DFT results

## dangling bond on an N atom bonded to two Si, near the Si2N2O–Si(001) interface, 4.7 Å into the amorphous Si2N2O from interface 2, total charge 0, reaction: N• + H2 → N-H + H
LC-ωPBE results
remark: one path at one site in one model; not checked against measurements
reaction energy from isolated reactants to isolated products: -0.69 eV

## Si dangling bond (back-bonded to two Ge and one Si) near the HfO2/SiO2/Si0.75Ge0.25(001) interface with Si0.75Ge0.25 strained to Si, 0.6 Å into the Si0.75Ge0.25 from interface 4, the lower (001) face of Si0.75Ge0.25 against SiO2, total charge 0, reaction: Si• + H2 → Si-H + H
HISS results
remark: one path at one site in one model; an end point may not be fully relaxed; the same calculation in HSE06 missed its lab check
reaction energy from isolated reactants to isolated products: 1.13 eV

## SiO2 on (110)-oriented Si, Si dangling bond (backed by three Si, a centre of the Pb family) near the interface, 0.8 Å into the Si from interface 2, total charge 0, reaction: Si• + H2 → Si-H + H
r2SCAN+rVV10 results
remark: one path at one site in one model; the same calculation in HSE06 missed its lab check
reaction energy from isolated reactants to isolated products: 1.31 eV

## •Ga≡N3 defect near the interface of SiO2 on polar-face Al0.25Ga0.75N, 0.6 Å into the Al0.25Ga0.75N from interface 1, the metal face, (0001), of Al0.25Ga0.75N against SiO2, total charge 0, reaction: Ga-H + HF → Ga-F + H2
HISS results
remark: one path at one site in one model; may include a change elsewhere in the stack; not checked against measurements
reaction energy from isolated reactants to isolated products: -0.60 eV